DFT-LDA predicts that rhombohedral scandium indium gallium oxide (Sc2InGaO6) (space group No. 146) has a harmonic average of the effective mass of holes over crystal directions of 1.911 mₑ.

GFN1-xTB (tight binding) predicts that monoclinic titanium tin oxide (Ti3SnO8) (space group No. 12) (biaxial ε∥ = +2.4%, (001) plane) has a harmonic average of the effective mass of holes over crystal directions of 0.766 mₑ, an E_strain of 6.211 meV per atom and an average in-plane normal stress (+ tensile, − compressive) of 4.418 GPa.

DFT (PBEsol) predicts that rhombohedral lithium bismuth niobium oxide (Li2BiNbO6) (space group No. 148) has a harmonic average of the effective mass of holes over crystal directions of 2.025 mₑ.

GFN1-xTB (tight binding) predicts that a sheet of W3S5Se (+2.25% uniaxial strain along a shortest lattice vector) (remark: doubtful) has a harmonic average of the effective mass of holes over crystal directions of 0.688 mₑ.

GLLB-SC gives a 2D sheet of In4TeSeS2 (-1% in-plane uniaxial strain perpendicular to the shortest lattice vector) a harmonic average of the effective mass of holes over crystal directions of 0.297 mₑ.

DFT (PBE) gives γ-copper monobromide (space group No. 216) (biaxial ε∥ = +2%, (111) plane) a harmonic average of the effective mass of holes over crystal directions of 0.423 mₑ and an E_strain of 3.303 meV per atom. In experiments on unstrained CuBr (F-43m), the hole mass is 1.4 m_e.

DFT (PBE) gives monoclinic yttrium gallium aluminum nitride (YGaAlN3) (space group No. 8) a harmonic average of the effective mass of holes over crystal directions of 1.246 mₑ, a G_Hill of 66.73 GPa, an isotropic Young's modulus in the Voigt–Reuss–Hill (VRH) scheme of 175.0 GPa, a ν_VRH of 0.312 and an aggregate compressional wave velocity VP of 7.116 km/s.

DFT (r2SCAN) predicts that ZnTiCS (space group R3m) has a harmonic average of the effective mass of holes over crystal directions of 0.957 mₑ.

DFT (PBE) gives monoclinic magnesium mercury tungsten oxide (MgHgW2O8) (space group No. 3) (remark: doubtful) a harmonic average of the effective mass of holes over crystal directions of 2.353 mₑ.

DFT (PBEsol) gives rhombohedral ordered In0.25Ga0.75P (space group No. 160) a harmonic average of the effective mass of holes over crystal directions of 0.223 mₑ.

DFT (r2SCAN) predicts that chalcopyrite silver gallium diselenide (space group No. 122) has a harmonic average of the effective mass of holes over crystal directions of 0.223 mₑ.

BLYP gives rhombohedral scandium aluminum oxide (ScAl3O6) (space group No. 146) (remark: doubtful) a harmonic average of the effective mass of holes over crystal directions of 1.091 mₑ.

AM05 gives monoclinic ordered Cd0.5Hg0.5S (space group No. 8) (+1% strain along the [100] axis, no transverse cell relaxation) a harmonic average of the effective mass of holes over crystal directions of 0.178 mₑ, an E_strain of 0.649 meV per atom and an applied uniaxial stress (σ > 0 for tension) of 0.820 GPa.

DFT (PBE) gives Zr2GeSiO8 (space group Cmmm) a harmonic average of the effective mass of holes over crystal directions of 1.785 mₑ.

DFT-LDA predicts that orthorhombic gallium aluminum arsenide (GaAl2As3) (space group No. 44) (-2.4% uniaxial deformation along [100]) has a harmonic average of the effective mass of holes over crystal directions of 0.188 mₑ, an E_strain of 4.755 meV per atom and an applied uniaxial stress (σ > 0 for tension) of -2.856 GPa.

DFT (PBE) gives orthorhombic BaSrF2Cl2 (space group No. 74) (+1% uniaxial deformation along [010]) a harmonic average of the effective mass of holes over crystal directions of 1.555 mₑ, an E_strain of 0.265 meV per atom and an applied uniaxial stress (σ > 0 for tension) of 0.476 GPa.

GLLB-SC predicts that Pb6SeTe5 (space group C2/m) (+2.4% biaxial strain in the (100) plane) (remark: doubtful) has a harmonic average of the effective mass of holes over crystal directions of 0.169 mₑ.

revPBE predicts that trigonal lanthanum yttrium oxide (La3YO6) (space group No. 156) (-1% uniaxial deformation along [1-100]) (remark: doubtful) has a harmonic average of the effective mass of holes over crystal directions of 2.314 mₑ.

DFT (r2SCAN) predicts that monoclinic GeHf3O8 (space group No. 10) has a harmonic average of the effective mass of holes over crystal directions of 1.891 mₑ.

DFT (PBE) gives Mg3HgSTe3 (space group Pmm2) (+1% uniaxial strain along [100]) a harmonic average of the effective mass of holes over crystal directions of 0.333 mₑ.

LAK gives hexagonal Ga3PAs2 (space group No. 186) (biaxial ε∥ = +1.6%, (10-10) plane) a harmonic average of the effective mass of holes over crystal directions of 0.207 mₑ.

DFT (r2SCAN) gives orthorhombic Hf2ZrSiO8 (space group No. 21) (remark: doubtful) a harmonic average of the effective mass of holes over crystal directions of 2.985 mₑ.

DFT-LDA gives monoclinic Ge4SSe2Te (space group No. 6) (biaxial ε∥ = +2%, (001) plane) a harmonic average of the effective mass of holes over crystal directions of 0.836 mₑ.

DFT (PBE) predicts that tetragonal tin strontium titanium oxide (SnSrTi2O6) (space group No. 99) (remark: doubtful) has a harmonic average of the effective mass of holes over crystal directions of 0.751 mₑ.